{"compound": "AuBaGeSn₂", "space_group": "I4mm, #107", "method": "SevenNet-l3i5 (machine-learned potential)", "mean atomic volume [Å³ per atom]": 27.3}